First-principles data

| Compound | Space group | Case | Functional | Remark | Result |
|---|---|---|---|---|---|
| amorphous InGaZnO₄ bearing 6.9 OH groups per square nanometer | - | Ta atom (in C6H18N3Ta; bonded to 3 N, and to 2 O of the surface) of the adsorbed product of the step O-H* + O-Ta(NMe2)4* → (O)2Ta(NMe2)3* + HNMe2 (earlier: Ta(NMe2)5 binds at O-H and loses NMe2 as HNMe2), surface concentration Γ = 0.86 nm⁻² | r2SCAN+rVV10 | one small patch, and a learned potential made the glass; the surface is metastable, as it has a lower form; the product may have lower forms | shortest Ta–N bond length 1.94 angstrom; maximum Ta–N bond length 2.01 angstrom; min. Ta-O bond length (to surface) 1.99 angstrom; d_max(Ta–O_surf) 2.02 angstrom; height along the surface normal, measured from the adsorbate-free slab's topmost heavy atom 0.9 angstrom |
| amorphous Si₂N₂O terminated with 1.7 NH₂, 3.4 OH and 3.4 NH groups per nm² | - | etch step (*N)(*O)2SiF + HF(g) + HF(g) → (*N)(*O)SiF2 + *OH + HF(g) (HF breaking the Si-O back bond, with a second HF as the proton's relay), reacting Si (pre-reaction bonds Si–F 1.59, Si–O 1.62/1.62, Si–N 1.70 Å), 1.62 Å bond broken, 1.18 nm² slab cell | r2SCAN+rVV10 | this method missed its lab check on barriers; its edge-sharing tetrahedra may be unusually reactive; one patch of a glass that a learned potential made; one site of one small amorphous model; the surface is metastable, as it has a lower form | E(TS) − E(adsorbed reactants) 1.08 eV; barrier height relative to the separated reactants -0.46 eV; Ea,rev (from adsorbed products) 0.71 eV |
| amorphous In-Ga-Zn oxide (In:Ga:Zn = 2:1:3) | - | In atom (bonded to 5 O; 3.90 Å from the defect) at interstitial H (charge +1; as a hydroxyl; nearest metals Ga at 2.5 Å, In at 2.5 Å, Ga at 2.8 Å, Zn at 2.9 Å and In at 2.9 Å) | LAK on r2SCAN geometries | such values missed their lab check, which had only other elements; a learned potential made the glass | QCC C_Q for In-115 -152 MHz |
| adsorbate-free wurtzite-structure ZnO(101̄0) | - | ordered monolayer of the phosphonic acid C6H7O3P (R-PO(OH)2 → RPO3H* + H*, R = phenyl, H* on a surface anion), grafting density 2.39 molecules/nm², 2 per simulation cell | rev-vdW-DF2 | this kind of calculation missed its lab check; such changes were mostly too negative; protons moved, so the layer isn't quite the equation's product | vacuum level shift ΔE_vac on coating, excluding band bending -0.17 eV |
| amorphous InGaO_x (In/Ga = 2/1) | - | O atom (neighbours Ga at 1.90 Å (which has 3 O), In at 2.19 Å (6 O), In at 2.30 Å (6 O), In at 2.34 Å (5 O); 2.59 Å from the defect) at an O vacancy holding one H (charge +1; as H on metal; the missing O was bonded to 2 In and 1 Ga; nearest metals Ga at 1.9 Å, In at 2.1 Å, In at 2.2 Å, In at 3.4 Å and In at 3.6 Å) | LAK on r2SCAN geometries | such values missed their lab check; a learned potential made the glass | oxygen-17 quadrupolar coupling C_Q -2.10 MHz; ηQ 0.50 |
| beta-Ga2O3 | C2/m | Cd on Ga's site, on the Ga site with 6 O neighbours at a mean 2.00 Å, net spin 2 μB at charge +1 and 1 μB at charge 0 | HSE06 + one-dimensional multiphonon theory | the host also self-traps holes; such values missed their lab check badly, and real capture can be far faster | hole capture cross-section σp at 300 K via direct multiphonon emission, defect charge q = 0 before capture 8.9e-16 cm²; hole capture cross-section σp at 150 K via direct multiphonon emission, defect charge q = 0 before capture 1.4e-15 cm²; hole capture cross-section σp at 450 K via direct multiphonon emission, defect charge q = 0 before capture 6.4e-16 cm²; nonradiative hole capture coefficient at 300 K, direct multiphonon emission, for a centre initially in charge state 0 5.3e-09 cm³/s; Ea(σp) near 300 K, q = 0 before capture -0.02 eV |
| ordered In₀.₅Ga₀.₅As | - | In primary knock-on atom (PKA), CuAu-ordered zinc-blende lattice, recoiling atom coordinated by 4 As, 144-atom supercell at 0 K, launched roughly 3° away from [001] (50° from the nearest bonded neighbour), 2.0 Å impact parameter on the As atom 1.7 Å ahead, one trajectory, recoil energy 18.8 eV | r2SCAN molecular dynamics | - | kinetic energy of the primary knock-on atom at 7.02 fs 18.08 eV; kinetic energy of the primary knock-on atom at 11.13 fs 17.13 eV; kinetic energy of the primary knock-on atom at 15.36 fs 15.90 eV; kinetic energy of the primary knock-on atom at 22.02 fs 14.16 eV; kinetic energy of the primary knock-on atom at 33.93 fs 12.31 eV; kinetic energy of the primary knock-on atom at 49.04 fs 11.28 eV |
| monoclinic ZrO2 | P21/c | La on Zr's site next to interstitial H, charge -1, spin 1/2, about C1 symmetry, nucleus: Zr with 7 O at 2.14 to 2.23 Å and 1 H at 2.37 Å, with the most spin | PBEsol on HSE06 geometries | not checked against measurements; this charge is never the stable one | quadrupolar coupling constant of ⁹¹Zr -19.8 MHz |
| Mo | Im-3m | randomly placed Ti atoms on Mo sites, 6.0 per 100 lattice sites | r2SCAN on PBEsol geometries | - | density of states at the Fermi level 0.50 states/(eV atom) |
| elementary step ZrF₂* → ZrF* + F* on the Si-terminated ZrSi₂(021) surface, axes c < a < b | - | - | harmonic transition-state theory on r2SCAN+rVV10//rev-vdW-DF2 | the same calculation in rev-vdW-DF2 missed its lab check on barriers | base-10 logarithm of the forward reaction rate constant in s⁻¹ at 200 °C 3.3; base-10 logarithm of the forward reaction rate constant in s⁻¹ at 300 °C 5.0; base-10 logarithm of the forward reaction rate constant in s⁻¹ at 400 °C 6.1; log10 of the site-normalized backward rate constant in s⁻¹ at unit coverages, 300 °C 7.0 |
| addition reaction MoOCl₄ + H₂S → Mo(OH)(SH)Cl₄ in the gas phase | - | - | PBE0-D3(BJ)//ωB97X-D3(BJ) | not checked against measurements | singlet TS enthalpy relative to isolated reactants (T = 298 K) 109.5 kJ mol⁻¹ |
| amorphous In-Ga-Zn oxide (In:Ga:Zn = 3:2:1) | - | In atom (bonded to 5 O; 3.67 Å from the defect) at interstitial H (charge +1; as a hydroxyl; nearest metals Zn at 2.4 Å, In at 2.6 Å, Zn at 2.8 Å, Ga at 3.2 Å and Ga at 3.4 Å) | LAK on r2SCAN geometries | such values missed their lab check, which had only other elements; a learned potential made the glass | QCC C_Q for In-115 152 MHz |
| reconstructed amorphous SiO₂ with F | - | one impact of a neutral 15 eV Ar atom, incident along the normal, aimed at a point 0.1 Å from the highest atom, which is F, on a line that passes 0.10 Å from F 0.8 Å above the top and 1.02 Å from Si 0.4 Å below the top, slab at 0 K, depths below the host's highest atom, negative above it | r2SCAN molecular dynamics | one trajectory, not a mean; a learned potential made the glass | depth coordinate of the projectile at time 1.3 fs -4.08 angstrom; depth coordinate of the projectile at time 8.9 fs -3.43 angstrom; depth coordinate of the projectile at time 16.7 fs -2.79 angstrom; depth coordinate of the projectile at time 24 fs -2.29 angstrom; depth coordinate of the projectile at time 28.1 fs -2.11 angstrom; depth coordinate of the projectile at time 69.5 fs -1.56 angstrom |
| surface-chlorinated monoclinic HfO₂(1̄11) (Cl coverage: 9.2 atoms/nm²) | - | ligand transfer Cl* + Ga(CH3)3 → CH3* + GaCl(CH3)2, which hands CH3 to a top Hf atom (originally bonded to 4 O and 3 Cl), cell area 1.31 nm² | transition-state theory on rev-vdW-DF2//r2SCAN+rVV10 | r2SCAN+rVV10 missed its lab check on barriers; a lower path may exist; includes the strain of a crowded layer; the saddle may be that of another motion | log10 of the gas-surface reaction rate per open site in s⁻¹ at 1 Torr and 150 °C, gas phase as the initial state -14.7; log10 of the gas-surface reaction rate per open site in s⁻¹ at 1 Torr and 250 °C, gas phase as the initial state -12.2; log10 of the gas-surface reaction rate per open site in s⁻¹ at 1 Torr and 350 °C, gas phase as the initial state -10.5; log10 of the first-order rate constant in s⁻¹ for reaction of the adsorbed reactant at 150 °C -7.0; log10 of the first-order rate constant in s⁻¹ for reaction of the adsorbed reactant at 250 °C -3.7; log10 of the first-order rate constant in s⁻¹ for reaction of the adsorbed reactant at 350 °C -1.5 |
| hydroxylated α-Al2O3(0001), with 15.3 bridging OH per nm² | - | reaction O-H* + GeMe4 → O-GeMe3* + CH4 (first ligand exchange), 1.37 nm² cell | r2SCAN+rVV10 | - | E_HOMO − E_vac of the slab before the reaction step -5.57 eV; lowest unoccupied energy level of the starting slab with respect to vacuum -0.60 eV; outward dipole moment of the cell at the transition state relative to the unreacted surface -0.41 e Å |
| molybdenum hemicarbide | Pbcn | Ir-on-Mo substitution, rich limits from the elemental reference phases or the onset of spontaneous vacancy formation, neglecting secondary compound phases | PBEsol on r2SCAN geometries | not checked against measurements | heat of solution of bulk iridium at the Mo-rich limit 1.25 eV; heat of solution of bulk iridium at the C-rich limit 0.95 eV |
| gaseous Hf(NMe2)3(O2CH) | - | name: tris(dimethylamido)(formato)hafnium | G0W0@ωB97X-D3(BJ)//ωB97X-D3(BJ) | not checked against measurements | binding energy of occupied level 19 counted down from the HOMO, degenerate levels counted once 20.2 eV; binding energy of occupied level 20 counted down from the HOMO, degenerate levels counted once 22.7 eV; binding energy of occupied level 21 counted down from the HOMO, degenerate levels counted once 26.9 eV; binding energy of occupied level 22 counted down from the HOMO, degenerate levels counted once 30.4 eV; binding energy of occupied level 23 counted down from the HOMO, degenerate levels counted once 33.4 eV |
| ZrO₂ on Al₂O₃ (both amorphous) | - | O atom (bonded to 1 Al at 1.96 Å and 2 Zr at 1.99 to 2.13 Å; 2.3 Å from the defect's centre; 0.9 Å into the amorphous ZrO2 from the interface) at an O vacancy (charge 0; 1.1 Å into the amorphous Al2O3 from the interface) in a stack | r2SCAN ΔSCF on HSE06 geometries | atoms' shifts narrowly missed their lab check; one small model of the interface | O 1s core-level shift with respect to the mean binding energy in the interior of a-ZrO₂ without the defect -0.20 eV |
| a-InGaZnO (In:Ga:Zn = 10:1:1) | - | In atom (bonded to 6 O; 3.56 Å from the defect) at interstitial H (charge -1; as H on metal; nearest metals In at 1.8 Å, Zn at 2.7 Å, In at 2.9 Å, In at 3.3 Å and Ga at 3.3 Å) | DFT-r2SCAN | such values missed their lab check, which had only other elements; a learned potential made the glass; the structure isn't a minimum in HSE06; usually not the lowest form at this charge | QCC C_Q for In-115 -232 MHz; ηQ 0.49 |
| SiH₃(NiPr₂) on fluorinated bixbyite In₂O₃(111) (3.4 bridging F/nm²) | - | non-dissociative adsorption, θ = 0.56 nm⁻² | r2SCAN+rVV10 | at best metastable, as a reacted form is lower in r2SCAN+rVV10; a bond of the surface opens | shortest interfacial Si-F bond, adsorbate Si to substrate F 1.94 angstrom; largest change in Si-N bond length on adsorption 0.081 angstrom; largest change in Si-H bond length on adsorption 0.036 angstrom; largest change in C-N bond length on adsorption 0.014 angstrom |
| first transition state in the aqueous oxidation of the Si-Si bond of Si(OH)3-Si(GeH3)3 (a cluster model of SiGe) by H2O2 | - | 3 further explicit waters, etchant at 1 mol/L, multistep oxidation; at this point: Si-O forms and H transfer | ωB97M-V/SMD//B3LYP-D4 | - | WBI of the Si–Si bond to the leaving group 0.83; IAO-derived charge of the silicon center 1.55 e; net atomic charge of the leaving Si from IAO population analysis -0.14 e; Wiberg bond index of the forming Si–O bond 0.35 |
| (110) face of bare tungsten | - | ordered monolayer of the carboxylic acid C12H24O2 (R-COOH → RCOO* + ½ H2, R = undecyl), grafting density 4.04 molecules/nm², 2 per simulation cell | r2SCAN+rVV10 on rev-vdW-DF2 geometries | not checked against measurements; a carboxylate has bent over, and binds through its carbon too | per-molecule reaction energy ΔEr (from the uncoated surface and gaseous reactant, ΔEr < 0 favorable) -3.12 eV |
| (0001) face of 4H-SiC fully covered with OH, one on each surface Si atom | - | ordered monolayer of the aminosilane C14H16F17NSi (O-H* + R-SiMe2(NMe2) → O-SiMe2R* + HNMe2, R = 1H,1H,2H,2H-perfluorodecyl), grafting density 3.05 molecules/nm², 1 per simulation cell | rev-vdW-DF2 | on the hexagonally stacked one of this polytype's two terraces; the reference surface relaxed to a lower form | N_gauche in the tails 0 per cell; average number of bonds to the surface 1 per molecule; Si_ads–O_surf bond distance 1.68 angstrom |
| the transition state of the gas-phase abstraction Co(EtCp)2 + H → Co(cyclo[C(CH2CH2)CHCHCHCH])(EtCp) + H2 | - | triplet path | ωB97X-D3(BJ) | - | modulus of the imaginary frequency ω‡ 1357 cm^-1; Hirshfeld charge of the first reactant fragment 0.04 e; net unpaired spin population on the atoms from the first reactant 1.61 |